1. O₆SbSr₃ in R-3, K_Sr (site 1 of 2), 1 in 12: r2SCAN (remark: doubtful: the average over energy may be far from the value at the Fermi level itself, and can even change the other way) electronic density of states near the Fermi level (within about 0.4 eV) 0.849 states/eV per atom
2. cesium indium chromium iodide (Cs₂InCrI₆) in Fm-3m: r2SCAN (remark: not the ground state) unit-cell parameter a 12.00 Å
3. WNbV2C3 in Cm: HSE06 theoretical electronic band gap 0.00 eV
4. Pd-Pt-Au compound Pd₁₃Pt₂Au₁₈ in C2, far pair: r2SCAN (remark: doubtful: it includes the strain energy of another functional's geometry) pair interaction energy (negative = attractive) 0.043 eV